First-principles data

Sc2TeSe [P-6m2], +3% uniaxial strain along [0001]
functional: HSEsol
theoretical band gap: 0.00 eV

SnV2O6 [C2/c], on the lattice of SnNb2O6
functional: HISS+SOC
theoretical band gap: 2.02 eV

AlB3N4 [P-43m], at 4 GPa
functional: DD-RSH-CAM
theoretical band gap: 5.84 eV

SnGe5S2Te4 [Cm], +2% uniaxial strain along [100]
functional: HSE06
theoretical band gap: 0.61 eV

LaPtI [P-3m1]
functional: HSE06+D3(BJ)
theoretical band gap: 1.37 eV

BeZn3Te4 [P-4m2]
functional: TASK
theoretical band gap: 2.95 eV

Nb2MoAlC2 [P63mc]
functional: HSE06
theoretical band gap: 0.00 eV

Al5N2As3 [R3m], on the lattice of Al5N2P3
functional: GAM
theoretical band gap: 0.00 eV

2H-AgAlO2, +1.12% shear strain between [11-20] and [0001]
functional: PBEsol
theoretical band gap: 1.53 eV
measured: unstrained AgAlO2 (β, cristobalite type): band gap = 2.83 eV

chalcopyrite AgAlSe2 [I-42d], at 1 GPa
functional: PBEsol+D3(BJ)
theoretical band gap: 1.20 eV
measured: AgAlSe2 (chalcopyrite, I-42d) at ambient pressure: band gap = 2.55 eV

RbTlIn2Cl4 [P2/m]
functional: evGW0@r2SCAN
theoretical band gap: 3.81 eV

Cd3HgSe3Te [Cm]
functional: HSE06
theoretical band gap: 0.85 eV